With PBEsol+DMFT, we obtain for Ti₂FeIn (No. 123) a largest long-lived d-shell local moment in the paramagnetic state of 0.252 μ_B, a largest instantaneous d-shell magnetic moment of 1.720 μ_B and a quasiparticle mass enhancement 1/Z of 1.255.
Calculations on the Se_S defect (site 1 of 2) in Cs₂Ni₃S₄ (No. 194) (1 out of 16) with PBEsol+DMFT yield a largest long-lived d-shell local moment in the paramagnetic state of 0.018 μ_B and a largest instantaneous d-shell magnetic moment of 0.959 μ_B.